DFT results

## Ca2Ag2BiSb (Pmc2_1, No. 26)
PBEsol results
ΔE_mix vs. Pnma CaAgSb and Pnma CaAgBi: 2.165 meV atom⁻¹

## Ca4Ag4Bi3Sb (Pm, No. 6)
TM results
remark: doubtful: it includes the strain energy of another functional's geometry
ΔE_mix vs. Pnma CaAgSb and Pnma CaAgBi: 1.681 meV atom⁻¹